Formula; Symmetry; System; Theory; Remark; Result
potassium rubidium lead phosphide K3RbPbP2; R3m; -; M06-SX; -; calculated E_gap 0.00 eV
Co-Ru-Au compound CoRu2Au; P4/mmm; -; PET-OMat-S (machine-learned potential); -; average volume per atom 14.0 Å³/atom
defect chalcopyrite HgGa2Se4; I-4; +3% uniaxial strain along [001]; GLLB-SC; -; me* 0.14 m0
C18H22As2O4; P-1; -; DFT (LDA); doubtful; hole conductivity effective mass (directional harmonic mean) 3.498 m0
alpha-magnesium sesquicarbide; -; +1% biaxial strain in the (001) plane; HSE06+BSE; -; "binding energy Eb of the lowest-energy direct exciton 0.655 eV; n(589 nm) with excitonic effects 2.612"
CsAg2PS4; I-42m; -; PET-OMat-S (machine-learned potential); -; average volume per atom 25.1 Å³/atom
Ac2HfN2S2; I4/mmm; -1.5% uniaxial strain along [001]; MN15-L; -; hole conductivity effective mass (directional harmonic mean) 0.391 m0
FeAu9Cu2; P4/mmm; on the lattice of FePt9Cu2; PBEsol+DMFT; -; "largest persistent d-electron local moment in the paramagnet 2.745 Bohr magnetons; max. instantaneous d moment 2.848 Bohr magnetons"